DFT results

With r2SCAN+rVV10//rev-vdW-DF2, we obtain for the CoCl₂ adsorbate on the Si termination of CoSi₂(111) with an existing CH₃ adlayer (5.4 CH₃ nm⁻²) (surface cell area 1.12 nm²) (remark: the same calculation in rev-vdW-DF2 missed its lab check on clean surfaces; the surface itself rearranges; the layer rearranges into a lower form than its reference) an adsorption energy (negative if bound) of -3.33 eV and a change in adsorption energy from the clean surface (positive if weaker) of -0.34 eV.
With vdW-DF2, we obtain for O₃ adsorption on TiN(111) carrying a complete F overlayer in the positions of the next N plane (adsorbed as the whole molecule, 1.08 per square nanometre) (remark: not checked against measurements; an idealized termination; at best metastable, as a reacted form is lower in r2SCAN+rVV10; a bond of the surface opens) an adsorption energy (negative if bound) of -2.45 eV.
With HSE06-D3//r2SCAN+rVV10, we obtain for NH2 adsorbed on AlN(10-10), with one NH2 on each top Al and one H on each top N (adsorbed as the whole molecule, 1.08 per square nanometre) (remark: not checked against measurements) an adsorption energy (negative if bound) of -0.32 eV.
Calculations on Ir(CH₂CHCH₂)(CO)₃ adsorbed on NH-precovered Ir(211) with 7.7 NH per nm² (surface cell area 1.82 nm²) with optB88-vdW//rev-vdW-DF2 (remark: the same calculation in rev-vdW-DF2 missed its lab check on clean surfaces; an adsorbed state may be short-lived; it may split as it lands) yield an adsorption energy (negative if bound) of -2.97 eV and a change in adsorption energy from the clean surface (positive if weaker) of 0.87 eV.
With r2SCAN+rVV10//rev-vdW-DF2, we obtain for CH3 adsorbed on Rh(111) precovered with 1.9 (EtCp) per nm² (1.57 nm² cell) (remark: the same calculation in rev-vdW-DF2 missed its lab check on clean surfaces; the slab's lower magnetic state isn't used) an adsorption energy (negative if bound) of -1.92 eV.
With HSE06-D3//r2SCAN+rVV10, we obtain for aniline adsorbed on β-Si3N4(10-10) with 4.5 NH2 and 4.5 NH per nm² (adsorbed as the whole molecule, 0.76 per square nanometre) (remark: not checked against measurements) an adsorption energy (negative if bound) of -0.96 eV.
With optB88-vdW//rev-vdW-DF2, we obtain for Al(iPr-amd)(CH3)2 adsorbed on Al-terminated Ni2Al3(10-11) (iPr-amd: N,N'-diisopropylacetamidinate) (remark: the same calculation in rev-vdW-DF2 missed its lab check; some starts fell apart, so it may be short-lived) an adsorption energy (negative if bound) of -1.89 eV and a formation energy (against Al(s), CH4(g), NH3(g) and H2(g)) of 4.47 eV.
Calculations on Ru(acac)3 adsorbed on Ru(0001) precovered with 5.7 CO per nm² (1.59 nm² cell, acac: acetylacetonate) with r2SCAN+rVV10//rev-vdW-DF2 (remark: the same calculation in rev-vdW-DF2 missed its lab check on clean surfaces) yield an adsorption energy (negative if bound) of -3.67 eV and a change in adsorption energy from the clean surface (positive if weaker) of 0.13 eV.
Calculations on acetylacetone (enol) adsorbed on bare rutile GeO2(110) (adsorbed as the whole molecule, 0.93 per square nanometre) with r2SCAN+rVV10 (remark: depends on the slab's thickness; at best metastable, as a reacted form is lower in r2SCAN+rVV10) yield an adsorption energy (negative if bound) of -1.88 eV.
Calculations on Al(CH3CH(CH2)CH3)2(Me-amd) adsorbed on Al/Cu-terminated θ-CuAl2(101) (Me-amd: N,N'-dimethylacetamidinate) with optB88-vdW//rev-vdW-DF2 (remark: the same calculation in rev-vdW-DF2 missed its lab check) yield an adsorption energy (negative if bound) of -1.74 eV and a formation energy (against Al(s), CH4(g), NH3(g) and H2(g)) of 6.36 eV.
Calculations on H₂ adsorbed on the Cl-precovered (6.9 nm⁻²), Ni/Si-terminated NiSi(111) surface (surface cell area 1.16 nm²) with r2SCAN+rVV10//rev-vdW-DF2 (remark: the same calculation in rev-vdW-DF2 missed its lab check on clean surfaces) yield an adsorption energy (negative if bound) of -0.07 eV and a change in adsorption energy from the clean surface (positive if weaker) of -0.01 eV.
With r2SCAN+rVV10//rev-vdW-DF2, we obtain for N₂H₄ adsorbed on CO-precovered Mo(110) with 7.1 CO per nm² (surface cell area 1.12 nm²) (remark: the same calculation in rev-vdW-DF2 missed its lab check on clean surfaces) an adsorption energy (negative if bound) of -2.55 eV and a change in adsorption energy from the clean surface (positive if weaker) of -0.68 eV.
With RPBE//rev-vdW-DF2, we obtain for Ru(CO)₅/Al-terminated RuAl(100) with an H precoverage of 16.1 nm⁻² (surface cell area 1.61 nm²) (remark: the same calculation in rev-vdW-DF2 missed its lab check on clean surfaces) an adsorption energy (negative if bound) of -0.60 eV and a change in adsorption energy from the clean surface (positive if weaker) of -0.19 eV.
With RPBE-D3//r2SCAN+rVV10, we obtain for adsorbed CF₂ on a bare α-Al₂O₃ (1-102) surface (adsorbed as the whole molecule, 0.82 per square nanometre) (remark: not checked against measurements; at best metastable, as a reacted form is lower in r2SCAN+rVV10; a bond of the surface opens) an adsorption energy (negative if bound) of -1.08 eV.
With r2SCAN+rVV10//rev-vdW-DF2, we obtain for RhCl(CO)₂ adsorbed on Si-terminated MnP-structured RhSi(011) (b < a < c) precovered with 7.6 Cl nm⁻² (surface cell area 1.58 nm²) (remark: the same calculation in rev-vdW-DF2 missed its lab check on clean surfaces; the layer rearranges into a higher form than its reference, and a lower one may exist; an adsorbed state may be short-lived) an adsorption energy (negative if bound) of -2.35 eV.
Calculations on CF₂ adsorbate on Cl-modified α-cristobalite SiO₂(101) (Cl: 4.9 nm⁻²) (adsorbed as the whole molecule, 0.61 per square nanometre) with ωB97M-V//r2SCAN+rVV10 (remark: not checked against measurements; at best metastable, as a reacted form is lower in r2SCAN+rVV10) yield an adsorption energy (negative if bound) of -0.23 eV.